First-principles data

rhombohedral AgMg<sub>3</sub>Ba<sub>2</sub> (space group R-3m, no. 166) by r²SCAN → mean density of states in a window of roughly ±0.4 eV centred on E<sub>F</sub> 0.821 states/eV per atom
orthorhombic Ga<sub>2</sub>Rh<sub>5</sub>Ge (space group Pbam, no. 55), neutral vacant Ga site, 32-site supercell by r²SCAN → mean density of states in a window of roughly ±0.4 eV centred on E<sub>F</sub> 0.635 states/eV per atom
trigonal Ni<sub>3</sub>Co<sub>5</sub>Ru<sub>2</sub> (space group P3m1, no. 156), Fe-for-Co substitution (next to 9 Co and 3 Ru), 20% Fe substitution by vdW-DF2 → mean density of states in a window of roughly ±0.4 eV centred on E<sub>F</sub> 1.238 states/eV per atom, DOS spin polarization near E<sub>F</sub> -27.87 %, largest local magnetic moment (spin contribution) 1.679 μ_B
GdCuAl4Ge2 (space group C2/m) by r²SCAN → mean density of states in a window of roughly ±0.4 eV centred on E<sub>F</sub> 0.171 states/eV per atom, DOS spin polarization near E<sub>F</sub> 8.52 %, largest local magnetic moment (spin contribution) 7.097 μ_B
Sr4Ir2O9 (space group P-3m1) by r²SCAN → mean density of states in a window of roughly ±0.4 eV centred on E<sub>F</sub> 0.260 states/eV per atom, DOS spin polarization near E<sub>F</sub> -82.02 %, largest local magnetic moment (spin contribution) 1.165 μ_B
tetragonal iron digermanide (space group I4/mcm, no. 140), Ni-for-Fe substitution, 1 out of 8 by LDA → mean density of states in a window of roughly ±0.4 eV centred on E<sub>F</sub> 0.517 states/eV per atom, DOS spin polarization near E<sub>F</sub> -17.89 %, net spin magnetisation per cell 8.208 μ_B, largest local magnetic moment (spin contribution) 1.742 μ_B
tetragonal NbTiPb<sub>2</sub>O<sub>6</sub> (space group P4/mmm, no. 123), Sb-for-Pb substitution, 1 out of 8 by r²SCAN+SOC → mean density of states in a window of roughly ±0.4 eV centred on E<sub>F</sub> 0.371 states/eV per atom
tetragonal Pd<sub>4</sub>La<sub>2</sub>Ge<sub>3</sub>As (space group P4mm, no. 99) by optB88-vdW → mean density of states in a window of roughly ±0.4 eV centred on E<sub>F</sub> 0.490 states/eV per atom
tetragonal Sn<sub>2</sub>YMg (space group I-42m, no. 121), neutral Mg on the Y site (12-fold site), 32-site supercell by LDA → mean density of states in a window of roughly ±0.4 eV centred on E<sub>F</sub> 0.321 states/eV per atom
Cr3Ir (space group Pm-3n), Mg substituting for Ir, 25% Mg by LDA → mean density of states in a window of roughly ±0.4 eV centred on E<sub>F</sub> 1.186 states/eV per atom
anti-CdI2-type dititanium monoxide, H-for-O substitution, 1 out of 9 by LDA → mean density of states in a window of roughly ±0.4 eV centred on E<sub>F</sub> 0.532 states/eV per atom
monoclinic Ru<sub>3</sub>Ta (space group C2/m, no. 12), neutral vacant Ta site, 32-site supercell by r²SCAN+SOC → mean density of states in a window of roughly ±0.4 eV centred on E<sub>F</sub> 1.088 states/eV per atom
trigonal GaIn<sub>2</sub>P<sub>2</sub>As (space group P-3m1, no. 164) by HSE06 → mean density of states in a window of roughly ±0.4 eV centred on E<sub>F</sub> 0.368 states/eV per atom
monoclinic Al<sub>6</sub>Ni<sub>2</sub>AuPt<sub>3</sub>Zr<sub>4</sub>Hf<sub>2</sub> (space group Cm, no. 8) by MGGAC → mean density of states in a window of roughly ±0.4 eV centred on E<sub>F</sub> 0.392 states/eV per atom
monoclinic Hf<sub>2</sub>VSe<sub>2</sub>S<sub>4</sub> (space group C2/m, no. 12) by r²SCAN+rVV10 (remark: doubtful) → mean density of states in a window of roughly ±0.4 eV centred on E<sub>F</sub> 0.349 states/eV per atom
cubic CuPdSc<sub>2</sub> (space group Fm-3m, no. 225), neutral vacant Cu site, 32-site supercell by rVV10+U → mean density of states in a window of roughly ±0.4 eV centred on E<sub>F</sub> 0.868 states/eV per atom